Calculated properties

We ran HSE06 on a V_Zr-W_Hf pair in ordered Hf₀.₅Zr₀.₅O₂ (Pc) (long-range-ordered alloy) (remark: some electrons of W_Hf–v_Zr(-7) may be the host's own; W_Hf–v_Zr(-7) may not be converged; a level of W_Hf–v_Zr may be missing) and found that its total magnetization for charge state q = -7 is 1 μ_B.
When a S_Ge-C_Ge pair in diamond-cubic Ge (Fd3̄m) is calculated with HSE06, the total magnetization for charge state q = +1 is 1 μ_B and the total magnetization for charge state q = 0 is 0 μ_B.
When a Zr_Al-O_N pair in w-AlN is calculated with HSE06 (remark: another spin is within 0.1 eV), the total magnetization for charge state q = 0 is 2 μ_B.
When F on O's site in Si2N2O (Cmc21) is calculated with HSE06, the total magnetization for charge state q = +1 is 0 μ_B and the total magnetization for charge state q = -1 is 0 μ_B.
We ran HSE06 on Ca on Zr's site next to Ca on Zr's site in monoclinic ZrO2 (P21/c) (remark: the host may rearrange around Ca_Zr–Ca_Zr(-1)) and found that its total magnetization for charge state q = -1 is 1 μ_B.
We ran HSE06 on a Ga_Si-As_Si pair in diamond cubic Si and found that its total magnetization for charge state q = 0 is 0 μ_B.
We ran HSE06 on a Gaᵢ-Zn_Ga pair in wurtzite GaN (P6₃mc) (remark: Zn_Ga–Ga_i(+2) has rearranged away from the named sites) and found that its total magnetization for charge state q = +2 is 0 μ_B.
We ran HSE06 on a V_W-Ta_W pair in tungstenite (S₂W) (P6₃/mmc) and found that its total magnetization for charge state q = -1 is 0 μ_B and its total magnetization for charge state q = -2 is 1 μ_B.
We ran HSE06 on F on O's site next to a vacancy of Zn in wurtzite ZnO (P63mc) and found that its total magnetization for charge state q = +1 is 2 μ_B, its total magnetization for charge state q = 0 is 1 μ_B and its total magnetization for charge state q = -1 is 0 μ_B.
When a V_Y-F_O pair in cubic O₃Y₂ (Ia3̄) is calculated with HSE06 (remark: the host may rearrange around F_O–v_Y(+1)), the total magnetization for charge state q = +1 is 1 μ_B.
When a Hᵢ-Si_In pair in cubic In₂O₃ is calculated with HSE06, the total magnetization for charge state q = +2 is 0 μ_B.
When a V_Ga-Ca_Ga pair in β-Ga₂O₃ (C2/m) is calculated with HSE06 (remark: Ca_Ga–v_Ga can rearrange into a lower defect), the total magnetization for charge state q = -1 is 1 μ_B.